Calculations on Ti₂Ta₂Ru₅Ni (P4mm, No. 99) with r²SCAN yield a net spin moment of 0.11 μB per atom. With GGA-PBEsol, we obtain for IrCo (R-3m) (remark: doubtful) a net spin moment of 0.70 μB per atom. Calculations on CaFe2S4 (I41/amd) (at 9 GPa) with HSEsol yield a net spin moment of 0.00 μB per atom. With GGA-PBEsol, we obtain for VMoO5 (P4/n) (+1.2% shear strain between [001] and [110]) (remark: doubtful: the cells may differ in a second way, such as a distortion that only some of them made, so their differences needn't come from the stated change) a net spin moment of 0.09 μB per atom. With GGA-PBEsol, we obtain for NbFeCoSi (F4̄3m, No. 216) (uniaxial strain ε = +1.5% along [110]) a net spin moment of 0.49 μB per atom. Calculations on CoMnV2O7 (C2) (-1.5% uniaxial strain along [010]) with GGA-PBEsol yield a net spin moment of 0.69 μB per atom. With GGA-PBE, we obtain for CuCr2O4 (Fd-3m) a net spin moment of 0.71 μB per atom. In the lab, CuCr2O4 (spinel) shows a saturation moment per atom of 0.103 μB (4.2 K, at 10 kOe). With PBE+U, we obtain for Ca2NiMoO6 (Fm-3m) a net spin moment of 0.20 μB per atom. With WC, we obtain for L11 NiCu (+1% isotropic strain within the (0001) plane) (remark: doubtful) a net spin moment of 0.00 μB per atom. Calculations on full-Heusler MnCo₂Ge with PW91 yield a net spin moment of 1.25 μB per atom. In experiments on it, the saturation moment per atom is 1.28 μB (L21, spontaneous magnetisation at 4.2 or 5 K). Calculations on TaNbTiVO8 (Cm) with HSEsol yield a net spin moment of 0.22 μB per atom. With GGA-PBEsol, we obtain for MoMn (R3̄m, No. 166) (remark: not the ground state; doubtful) a net spin moment of 0.29 μB per atom. With HSE, we obtain for Ti₄CrMoN₆ (C2/m, No. 12) a net spin moment of 0.22 μB per atom. Calculations on AgFe₂F₇ (C2/c, No. 15) with PBE+U yield a net spin moment of 0.00 μB per atom. With r²SCAN, we obtain for CoAg (P3m1, No. 156) (-1.5% isotropic strain within the (0001) plane) a net spin moment of 0.90 μB per atom. With GGA-PBE, we obtain for RuNi₂Cu₂ (I4/mmm, No. 139) a net spin moment of 0.22 μB per atom.